Simulation summary

- MnMoTa4 (space group P4/mmm): r2SCAN density of electronic states at ε_F 0.56 per eV per atom
- Nb8Ta (space group I4/mmm): r2SCAN density of electronic states at ε_F 1.38 per eV per atom
- In3AgBa (space group Cmcm): r2SCAN density of electronic states at ε_F 0.42 per eV per atom
- GaRuMg2Ba (space group P4/mmm): r2SCAN density of electronic states at ε_F 0.42 per eV per atom
- Au2BaSi (space group Pm): r2SCAN density of electronic states at ε_F 0.22 per eV per atom
- MnAgAuGa (space group P-4m2): r2SCAN density of electronic states at ε_F 0.25 per eV per atom
- IrRh4Cr (space group Cmmm): r2SCAN density of electronic states at ε_F 0.88 per eV per atom
- NbTaSi (space group Fmmm): r2SCAN density of electronic states at ε_F 0.52 per eV per atom
- L12 In3U: r2SCAN density of electronic states at ε_F 0.46 per eV per atom
- NbAsSe3 (space group Pnma): r2SCAN+rVV10 density of electronic states at ε_F 0.33 per eV per atom
- Ir5Hf4Ca (space group P4/mmm): r2SCAN density of electronic states at ε_F 0.58 per eV per atom
- Bi2CuPtBa (space group P2_1/m): r2SCAN+rVV10 density of electronic states at ε_F 0.37 per eV per atom
- Pt2AgB2 (space group I4/mmm): r2SCAN density of electronic states at ε_F 0.24 per eV per atom
- Sr2Ag2In (space group C2/m): r2SCAN density of electronic states at ε_F 0.65 per eV per atom
- MnNiCs2S4 (space group Fddd): r2SCAN+rVV10 density of electronic states at ε_F 0.34 per eV per atom
- Au3Ba8Si43 (space group R32): r2SCAN density of electronic states at ε_F 0.37 per eV per atom